Simulation summary

Crystal  Space group  Functional  Magnetization M [μB/atom]
ReCo3  P63/mmc, no. 194  PBEsol  0.12